[PBE0-D3(BJ)//ωB97X-D3(BJ)] gaseous Zr(NEtMe)⁻, triplet, anion of: (ethylmethylamido)zirconium (remark: the singlet is spin-contaminated, so the true gap is probably about twice this): electronic energy of the singlet relative to the triplet = 0.20 eV
[PBE0-D3(BJ)//ωB97X-D3(BJ)] gaseous Rh(NH2), name: amidorhodium (remark: the singlet is spin-contaminated, so the true gap is probably about twice this): electronic energy of the singlet relative to the triplet = 0.20 eV
[PBE0-D3(BJ)//ωB97X-D3(BJ)] gaseous SeF⁺, triplet, cation of: selenium monofluoride (remark: the singlet is spin-contaminated, so the true gap is probably about twice this): electronic energy of the singlet relative to the triplet = 0.39 eV
[B2GP-PLYP-D3(BJ)//ωB97X-D3(BJ)] gaseous TaCl4⁻, triplet, anion of: tantalum tetrachloride (remark: the singlet is spin-contaminated, so the true gap may differ much; a ground state's spin is unsure): electronic energy of the singlet relative to the triplet = 0.03 eV
[ωB97M-V//ωB97X-D3(BJ)] gaseous Hf(O)H⁺, triplet, rearranged, cation of: hydridooxohafnium: electronic energy of the singlet relative to the triplet = 0.15 eV
[r2SCAN-D4//ωB97X-D3(BJ)] gaseous Ru(O)H2, name: dihydridooxoruthenium (remark: the singlet is spin-contaminated, so the true gap is probably about twice this): electronic energy of the singlet relative to the triplet = 0.28 eV
[B2GP-PLYP-D3(BJ)//ωB97X-D3(BJ)] gaseous ReF4⁺, triplet, cation of: rhenium tetrafluoride (remark: the singlet is spin-contaminated, so the true gap is probably about twice this): electronic energy of the singlet relative to the triplet = 0.36 eV
[ωB97M-V//ωB97X-D3(BJ)] gaseous MoI4, name: molybdenum tetraiodide (remark: the singlet is spin-contaminated, so the true gap is probably about twice this): electronic energy of the singlet relative to the triplet = 0.31 eV
[B2GP-PLYP-D3(BJ)//ωB97X-D3(BJ)] gaseous IrCp(PH3), name: (cyclopentadienyl)(phosphine)iridium (remark: the singlet is spin-contaminated, so the true gap is probably about twice this): electronic energy of the singlet relative to the triplet = 0.17 eV
[PBE0-D3(BJ)//ωB97X-D3(BJ)] gaseous ZrH⁻, triplet, anion of: zirconium monohydride (remark: the singlet is spin-contaminated, so the true gap is probably about twice this): electronic energy of the singlet relative to the triplet = 0.30 eV
[B2GP-PLYP-D3(BJ)//ωB97X-D3(BJ)] gaseous OsCl3⁺, triplet, cation of: osmium trichloride (remark: the singlet is spin-contaminated, so the true gap is probably about twice this): electronic energy of the singlet relative to the triplet = 0.36 eV
[r2SCAN-D4//ωB97X-D3(BJ)] gaseous WH5⁺, triplet, rearranged, cation of: tungsten pentahydride: electronic energy of the singlet relative to the triplet = 0.24 eV
[PBE0-D3(BJ)//ωB97X-D3(BJ)] gaseous VO⁺, triplet, cation of: vanadium monoxide (remark: the singlet is spin-contaminated, so the true gap is probably about twice this): electronic energy of the singlet relative to the triplet = 0.37 eV
[PBE0-D3(BJ)//ωB97X-D3(BJ)] gaseous ZrCp(NMe2), name: (cyclopentadienyl)(dimethylamido)zirconium (remark: the singlet is spin-contaminated, so the true gap is probably about twice this): electronic energy of the singlet relative to the triplet = 0.14 eV
[ωB97M-V//ωB97X-D3(BJ)] gaseous VO(OH), name: hydroxooxovanadium (remark: the singlet is spin-contaminated, so the true gap is probably about twice this): electronic energy of the singlet relative to the triplet = 0.41 eV
[B2GP-PLYP-D3(BJ)//ωB97X-D3(BJ)] gaseous CrOBr⁺, triplet, cation of: bromooxochromium (remark: the singlet is spin-contaminated, so the true gap is probably about twice this; a ground state's spin is unsure; spin-contaminated): electronic energy of the singlet relative to the triplet = -0.43 eV
[r2SCAN-D4//ωB97X-D3(BJ)] gaseous Pd(OH)2, name: dihydroxopalladium (remark: the singlet is spin-contaminated, so the true gap is probably about twice this): electronic energy of the singlet relative to the triplet = 0.11 eV
[r2SCAN-D4//ωB97X-D3(BJ)] gaseous IrCl, name: iridium monochloride (remark: the singlet is spin-contaminated, so the true gap is probably about twice this): electronic energy of the singlet relative to the triplet = 0.36 eV
[r2SCAN-D4//ωB97X-D3(BJ)] gaseous Ir(NMe2), name: (dimethylamido)iridium (remark: the singlet is spin-contaminated, so the true gap is probably about twice this): electronic energy of the singlet relative to the triplet = 0.18 eV
[PBE0-D3(BJ)//ωB97X-D3(BJ)] gaseous IrBr, name: iridium monobromide (remark: the singlet is spin-contaminated, so the true gap is probably about twice this): electronic energy of the singlet relative to the triplet = 0.33 eV
[PBE0-D3(BJ)//ωB97X-D3(BJ)] gaseous W(O)H2, name: dihydridooxotungsten (remark: the singlet is spin-contaminated, so the true gap is probably about twice this): electronic energy of the singlet relative to the triplet = 0.36 eV
[B2GP-PLYP-D3(BJ)//ωB97X-D3(BJ)] gaseous AgF2⁺, triplet, cation of: silver difluoride (remark: the singlet is spin-contaminated, so the true gap is probably about twice this; a ground state's spin is unsure): electronic energy of the singlet relative to the triplet = 0.00 eV
[B2GP-PLYP-D3(BJ)//ωB97X-D3(BJ)] gaseous Ge(SH)⁻, triplet, anion of: (sulfanyl)germanium (remark: the singlet is spin-contaminated, so the true gap is probably about twice this): electronic energy of the singlet relative to the triplet = 0.20 eV
[PBE0-D3(BJ)//ωB97X-D3(BJ)] gaseous PS⁻, triplet, anion of: phosphorus monosulfide (remark: the singlet is spin-contaminated, so the true gap is probably about twice this): electronic energy of the singlet relative to the triplet = 0.21 eV